- Mn₂SeTe [R3m], AFM stacking of FM (101̄0) layers: LDA (remark: doubtful: it includes the strain energy of another functional's geometry) energy relative to the ferromagnetic start -332.9 meV per Mn atom